Calculated properties

C3HO6Tb (Pnma) by r2SCAN+rVV10 => shortest H–C bond length 1.09 Å, shortest C–O bond length 1.24 Å, shortest Tb–O bond length 2.39 Å
Y2Pt4CuSb3 (P-4m2) by DFT (r2SCAN) => optical absorption per unit volume of a small spherical particle in water between 400 and 700 nm 17 μm²/μm³, optical absorption per unit volume of a small spherical particle in water between 700 and 1350 nm 7.9 μm²/μm³
AlVTe2O8 (P21/c) by r2SCAN+rVV10 => B/G 1.39, longitudinal wave velocity 4.63 km/s, vt 2.80 km/s, average speed of sound 3.10 km/s, TD 396 K, glass limit of κ_lat 1.0 W m-1 K-1
ScVAs (Pnma) by DFT (r2SCAN) => normalized volume derivative of the magnetic moment, (V/M)(dM/dV) 5.75, K 114 GPa
CaNiRhSi2 (I-4m2) by DFT (r2SCAN) => number of electrons in occupied 3d states per Ni atom 8.9, centre of gravity of the occupied Ni 3d states with respect to the Fermi energy -2.41 eV, number of electrons in occupied 4d states per Rh atom 8.5, centre of gravity of the occupied Rh 4d states with respect to the Fermi energy -3.46 eV, number of electrons in occupied 3p states per Si atom 3.1, centre of gravity of the occupied Si 3p states with respect to the Fermi energy -3.64 eV
Rb2SrUTe4 (P2/m) by r2SCAN+rVV10 => shortest U–Te bond length 3.04 Å, shortest Sr–Te bond length 3.30 Å, shortest Rb–Te bond length 3.56 Å
RbPdUS3 (Cmcm) by r2SCAN+rVV10 => formation energy per atom -1.45 eV/atom
RbPdPbBi (R3m) by hybrid DFT (HSE06) => computed Eg^SOC 0.00 eV
HfRhIrGa (I-4m2) by DFT (r2SCAN) => Fermi-level DOS projected onto Hf 5d orbitals (per eV per Hf atom) 0.22, Fermi-level DOS projected onto Rh 4d orbitals (per eV per Rh atom) 0.21, Fermi-level DOS projected onto Ir 5d orbitals (per eV per Ir atom) 0.16, Fermi-level DOS projected onto Ga 4s orbitals (per eV per Ga atom) 0.019, Fermi-level DOS projected onto Ga 4p orbitals (per eV per Ga atom) 0.15
Ba2SeS6 (P-1) by r2SCAN+rVV10 => computed Eg (direct) 1.37 eV
Nb2VW (P4/mmm) by DFT (r2SCAN) => N(EF) 0.82 per eV per atom
CeCd2 (P6/mmm) by DFT (r2SCAN) => worst-axis resistivity scaling figure of merit ρ0 × λ 29.7 ×10⁻¹⁶ Ω m², spin polarization P of the electric current 11 %
La2Ir2Al3 (C2/m) by DFT (r2SCAN) => mean Bader charge on lanthanum atoms 1.36 e, mean Bader charge on iridium atoms -3.38 e, mean Bader charge on aluminum atoms 1.35 e
Ti11O14 (P-1) by r2SCAN+U shifted to the HSE06 gap => computed E_onset − Eg 0.16 eV, direct-transition absorption onset at α = 10 × 10⁴ cm⁻¹ 1.05 eV, direct absorption coefficient at 589 nm 60 per μm, photovoltaic efficiency limit of a 0.5 μm film from direct optical transitions 24.9 %
TlHBr (Immm) by r2SCAN+rVV10 => formation energy per atom -0.59 eV/atom
SrBi2S4 (Cmcm) by r2SCAN+rVV10 shifted to the HSE06 gap => computed E_onset − Eg 0.23 eV, direct-transition absorption onset at α = 10 × 10⁴ cm⁻¹ 2.52 eV, direct absorption coefficient at 589 nm 3.5 per μm, photovoltaic efficiency limit of a 0.5 μm film from direct optical transitions 24.3 %
Zr2Sn (P63/mmc) by DFT (r2SCAN) => volume 22.1 Å^3/atom
GdMn3V4O12 (R-3) by r2SCAN+U => conduction-band effective mass parallel to the ab plane 2.6 mₑ, electron effective mass along [001] 2.0 mₑ
Fe2PtCu (P4/mmm) by DFT (r2SCAN) => formation energy per atom -0.17 eV/atom
Pa2CH2 (P-3m1) by DFT (r2SCAN) => volume 13.7 Å^3/atom
CaMg2Zn6 (Immm) by DFT (r2SCAN) => CIELAB lightness L* 89, a* (CIELAB colour) 0.00, b* 2, chroma in the CIE L*a*b* colour space 2
La4PdSn (P2_1/m) by DFT (r2SCAN) => Fermi-level DOS projected onto La 5d orbitals (per eV per La atom) 1.13, Fermi-level DOS projected onto La 4f orbitals (per eV per La atom) 0.11, Fermi-level DOS projected onto Pd 4d orbitals (per eV per Pd atom) 0.19, Fermi-level DOS projected onto Sn 5s orbitals (per eV per Sn atom) 0.030, Fermi-level DOS projected onto Sn 5p orbitals (per eV per Sn atom) 0.28
Mn2Fe3Nb(PO4)6 (R3) by r2SCAN+U => formation energy per atom -2.39 eV/atom
Sr2MgTcO6 (Fm-3m) by DFT (r2SCAN) => magnetization M 0.10 μB/atom